a single Ag adatom on Ru(0001) under 3% of biaxial compression; transition-state theory on RPBE with r2SCAN+rVV10's prefactor (remark: not checked against measurements; only a scale, as the barrier is under 3 kT); rate per path of hopping in the easiest direction (25 °C): 1.5e+11 s⁻¹; rate per path of hopping in the easiest direction (100 °C): 2.2e+11 s⁻¹; rate per path of hopping in the easiest direction (250 °C): 3.5e+11 s⁻¹; rate per path of hopping in the easiest direction (400 °C): 4.5e+11 s⁻¹
single Ag adatom on a bare wurtzite ZnO (10-10) slab; transition-state theory on r2SCAN+rVV10 (remark: this method missed its lab check on barriers; the program warned about an electronic state; only a scale, as the barrier is under 3 kT); rate per path of hopping in the easiest direction (25 °C): 1e+11 s⁻¹; rate per path of hopping in the easiest direction (100 °C): 1.6e+11 s⁻¹; rate per path of hopping in the easiest direction (250 °C): 2.7e+11 s⁻¹; rate per path of hopping in the easiest direction (400 °C): 3.7e+11 s⁻¹